DFT results

At the r2SCAN+rVV10 level, Hf(SeO4)2 (P-3m1) shows a band gap pressure coefficient of -1.2 meV/GPa, a calculated bandgap volume deformation potential α_V of 0.04 eV, a calculated rate of change of the minimum vertical gap with the natural logarithm of volume of 0.30 eV and a B of 35.7 GPa.
According to r2SCAN+rVV10, Ga2AlTe3 (C2/m) has a band gap pressure coefficient of -96.7 meV/GPa, a calculated bandgap volume deformation potential α_V of 1.84 eV, a calculated rate of change of the minimum vertical gap with the natural logarithm of volume of 1.44 eV and a B of 19.0 GPa.
According to r2SCAN+U+rVV10, CrOF (Cmcm) has a band gap pressure coefficient of 20.8 meV/GPa, a calculated bandgap volume deformation potential α_V of -0.75 eV, a calculated rate of change of the minimum vertical gap with the natural logarithm of volume of -0.76 eV, a relative change in magnetic moment per unit volumetric strain, (dM/M)/(dV/V) of 0.03 and a B of 35.9 GPa.
At the r2SCAN+rVV10 level, C14H8Mn2N12W (P-1) shows a band gap pressure coefficient of -170 meV/GPa, a calculated bandgap volume deformation potential α_V of 3.37 eV, a calculated rate of change of the minimum vertical gap with the natural logarithm of volume of 3.66 eV, a relative change in magnetic moment per unit volumetric strain, (dM/M)/(dV/V) of -0.01 and a B of 19.8 GPa.
According to r2SCAN+rVV10, Ca5Sb3F (I4/mcm) has a band gap pressure coefficient of -50.7 meV/GPa, a calculated bandgap volume deformation potential α_V of 2.24 eV and a B of 44.1 GPa.
According to r2SCAN+rVV10, Ba2(C2HO4)2(C2O4)·2H2O (P21/c) has a band gap pressure coefficient of -48.8 meV/GPa, a calculated bandgap volume deformation potential α_V of 1.54 eV, a calculated rate of change of the minimum vertical gap with the natural logarithm of volume of 1.26 eV and a B of 31.6 GPa.
According to r2SCAN+rVV10, C13H17BO3 (P-1) has a band gap pressure coefficient of -66.7 meV/GPa, a calculated bandgap volume deformation potential α_V of 0.56 eV, a calculated rate of change of the minimum vertical gap with the natural logarithm of volume of 0.52 eV and a B of 8.4 GPa.
According to r2SCAN, CuNbN2 (R-3m) has a band gap pressure coefficient of -6.8 meV/GPa, a calculated bandgap volume deformation potential α_V of 1.41 eV, a calculated rate of change of the minimum vertical gap with the natural logarithm of volume of 1.22 eV and a B of 208 GPa.